Calculated properties

hybrid DFT (HSE06) run on Sn on Ga's site with added H near the interface of amorphous SiO2 on β-Ga2O3(-201), β-Ga2O3, d = 2.6 Å from interface 1 (remark: one site in one model; a metastable level; includes a wider rearrangement of the stack; its depth differs with its charge; this method missed its lab check) finished: ε(+1/0) above the β-Ga2O3 valence band maximum = 3.58 eV